Simulation summary

When InZrN₂ (R3̄m, No. 166) is calculated with DFT-r2SCAN, the atomic volume is 12.6 Å3/atom.

When In₂Cr₃Cl₈ (P3̄m1, No. 164) is calculated with r2SCAN+rVV10, the formation energy is -1.24 eV per atom.

We ran DFT-r2SCAN on Zn₃Al₂P₄ (P4̄2c, No. 112) and found that its formation energy is -0.38 eV per atom.

When NaMgSb(001) surface (P4/nmm, No. 129) is calculated with r2SCAN+rVV10, the E_surf is 0.32 J m⁻².

When Ca₂NiIrO₆ (P2₁/c, No. 14) is calculated with r2SCAN+U, the maximum local magnetic moment is 1.66 μ_B, the saturation magnetic polarisation Js is 0.00 T and the energy of the lowest non-ferromagnetic order relative to the ferromagnetic state is -50 meV per magnetic atom.

We ran r2SCAN+rVV10 on the (110) surface of NbOBr3 (P-421m) and found that its ionization potential (IP) is 7.32 eV.

We ran DFT-HSE06 on SrCa2N2 (P-3m1) and found that its computed energy band gap is 2.61 eV.

We ran r2SCAN+rVV10 on the (012) surface of InBF4 (Pnma) and found that its E_surf is 0.21 J m⁻².